{"formula": "rhombohedral BiAlO3", "xc": "vdW-DF3-opt2", "energy of formation [eV/atom]": -2.29}
{"formula": "sodium chromium fluoride NaCr2F6", "sg": "No. 2", "xc": "r2SCAN+U", "remark": "the magnetic order is undecided", "largest atomic moment [μB]": 3.08, "magnetisation [T]": 0.63, "lead of parallel spins over the best other order [meV per magnetic atom]": 1}
{"formula": "lithium manganese phosphide Li5Mn3P4", "sg": "No. 111", "xc": "DFT (r2SCAN)", "remark": "the magnetic order is undecided", "largest atomic moment [μB]": 3.76, "magnetisation [T]": 0.24, "size of the spin polarisation at Fermi level [%]": 100, "lead of parallel spins over the best other order [meV per magnetic atom]": -261}
{"formula": "CaUF5", "sg": "P212121", "xc": "DFT (r2SCAN)", "remark": "the magnetic order is undecided", "net moment [μB/atom]": 0.43}
{"formula": "YCu3Ni4O12", "sg": "Im-3", "xc": "DFT (r2SCAN)", "volume [Å³/atom]": 9.2}
{"formula": "intermetallic ScNi", "sg": "No. 62", "xc": "DFT (PBE)", "density [g/cm³]": 5.18, "energy above competing phases [meV/atom]": 11, "cohesive energy [eV/atom]": 4.94, "states at Fermi level [per eV per atom]": 0.76}
{"formula": "BaPbV2O6", "sg": "I4mm", "xc": "DFT (r2SCAN)", "shear modulus [GPa]": 40, "Young's modulus [GPa]": 100}
{"formula": "lithium iron ruthenium oxide Li4Fe3RuO8", "sg": "No. 166", "xc": "r2SCAN+U", "energy of formation [eV/atom]": -1.82}
{"formula": "intermetallic IrIn", "sg": "No. 194", "xc": "DFT (PBE)", "volume [Å³/atom]": 20.9}
{"formula": "WOCl3", "sg": "No. 86", "xc": "r2SCAN+rVV10", "volume [Å³/atom]": 21.7}
{"formula": "P2OSF4", "sg": "No. 36", "xc": "r2SCAN+D4", "net moment [μB/atom]": 0.00}
{"formula": "cesium selenide Cs2Se2", "sg": "No. 55", "xc": "r2SCAN+rVV10", "volume [Å³/atom]": 37.0}
{"formula": "CuZn2GaTe4", "sg": "I-42m", "xc": "hybrid DFT (HSE06)", "energy of formation [eV/atom]": -0.52}
{"formula": "K3Cu4F12", "sg": "I4mm", "xc": "DFT (r2SCAN)", "volume [Å³/atom]": 13.0}
{"formula": "strontium calcium copper sulfide SrCaCu4S4", "sg": "No. 164", "xc": "hybrid DFT (HSE06)", "calculated band gap [eV]": 2.31}
{"formula": "MnIrGe", "sg": "P4/nmm", "xc": "DFT (r2SCAN)", "energy of formation [eV/atom]": -0.36}